DFT results

monoclinic Gd4O4SeS (P2/m, No. 10) | PBE0 | largest local spin magnetic moment μ_spin: 6.850 Bohr magnetons
trigonal Pt3TeSe5 (P3m1, No. 156), neutral missing Pt atom (site 2 of 3), 36-atom supercell, referenced to the pure elements | PET-OMAD-S (machine-learned potential) (remark: doubtful: it includes the strain energy of another functional's geometry) | formation energy E_f: 2.72 eV
Sn3STe2 (P-3m1), (10-10) surface, 7.5 Å film | DFT (r2SCAN) | EA: 4.39 eV
trigonal CdAs2O6 (P-31m, No. 162), neutral missing As atom, calculated in a cell of 27 atoms | DFT (PBEsol) | net magnetic moment of the simulation cell (spin only): 5 Bohr magnetons | largest local spin magnetic moment μ_spin: 0.552 Bohr magnetons
PbBr2, atomically thin sheet | HSE06@PBE | EA: 4.02 eV
triclinic Mo4SrBa3O16 (P1, No. 1), F dopant on an O site (site 16 of 16), 1 in every 32 substituted | DFT (r2SCAN) | ΔE_sub: 0.25 eV
orthorhombic CoFe3 (Cmmm, No. 65), (010) facet, 4.0 Å slab | DFT (PBEsol) | density of states within about 0.2 eV of the Fermi energy: 0.975 states/eV per atom | spin polarization near EF: -58.88 % | largest local spin magnetic moment μ_spin: 2.676 Bohr magnetons
fluorite CdF2 (Fm-3m) | DFT-LDA | lattice parameter a: 5.291 Å | density ρ: 6.746 g cm⁻³ | mean distance to the closest neighbouring atom: 2.291 Å | separation of the closest pair of atoms: 2.291 Å [measured: a = 5.39 Å (cF12), density = 6.33 g/cm³ (298 K)]
orthorhombic Ge2N2O (Cmc21, No. 36) | DFT (PBE) | computed band gap: 2.58 eV
hexagonal MoWS4 (P-6m2, No. 187), Sb dopant on a Mo site, 1 in every 4 substituted | rev-vdW-DF2 (remark: doubtful) | ΔE_sub: 5.55 eV
corundum-type In2O3 (R-3c), (10-11) surface, 9.2 Å film | HSE06@PBE | EA: 5.79 eV [measured: In2O3 (Ia-3): electron affinity = 4.5 eV]
MnC2O6 (P21/c), sheet, 1 layer | r²SCAN+rVV10 | largest local spin magnetic moment μ_spin: 3.030 Bohr magnetons
tetragonal Al4Ba (I4/mmm, No. 139), (100) facet, 11.3 Å slab | DFT (PBE) | density of states within about 0.2 eV of the Fermi energy: 0.434 states/eV per atom
TaVO5 (P21/m), (010) surface, 5.6 Å film | DFT (PBE) (remark: doubtful: the cells may differ in a second way, such as a distortion that only some of them made, so their differences needn't come from the stated change) | computed direct band gap: 2.216 eV
hexagonal SnLaCa (P63/mmc, No. 194) | DFT (PBEsol) | density of states within about 0.4 eV of the Fermi energy: 0.748 states/eV per atom
orthorhombic MoWC (Pnc2, No. 30) | PET-MAD-S 1.6 (machine-learned potential) | G_Hill: 111.8 GPa | isotropic Young's modulus in the Voigt–Reuss–Hill (VRH) scheme: 297.6 GPa | νH: 0.331